Computed values

r²SCAN with half a core hole run on a-InGaZnO (In:Ga:Zn = 3:1:1), O atom (neighbours Ga at 1.88 Å (which has 4 O), In at 2.10 Å (4 O), In at 2.12 Å (5 O); 2.56 Å from the defect) at an O vacancy (charge +2; the missing O was bonded to 3 In; nearest metals In at 2.6 Å, In at 2.6 Å, In at 2.7 Å, In at 3.1 Å and In at 3.5 Å), smeared by 1 eV, energy axis anchored to the peak position measured for ZnO (remark: such values missed their lab check; a learned potential made the glass) finished: onset of the O K-edge absorption (where the cross-section reaches 0.25 Mb) = 531.52 eV, centroid of the O K-edge absorption (over 528 to 548 eV) = 538.47 eV, peak energy of the O K-edge absorption (1st of 3 peaks) = 534.4 eV, peak energy of the O K-edge absorption (2nd of 3 peaks) = 539.7 eV, peak energy of the O K-edge absorption (3rd of 3 peaks) = 541.9 eV
optB88-vdW//rev-vdW-DF2 run on CH₃C(O)CHCCH₂ adsorbed on Si-terminated PtSi(011) (axes b < a < c) (remark: the same calculation in rev-vdW-DF2 missed its lab check) finished: adsorption energy (negative if bound) = -3.33 eV, formation energy (against CH4(g), H2O(g) and H2(g)) = 3.81 eV